First-principles data

crystal & system & functional & remark & interatomic distance between bonded F and Hf atoms [Å] & H-to-acceptor distance in the hydrogen bond received from nitrogen [Å] \\
\hline
amorphous HfO2 with 6.7 F atoms/nm² & surface F atom (bonded to Hf; accepting an H bond from N; 1.7 Å below the adsorbate-free surface's top heavy atom) beside intact adsorbed HNMe2, adsorbate coverage of 0.84 per nm² & r2SCAN+rVV10 & one small patch, and a learned potential made the glass; the surface is metastable, as it has a lower form; a bond of the surface opens & 1.96 & 2.08 \\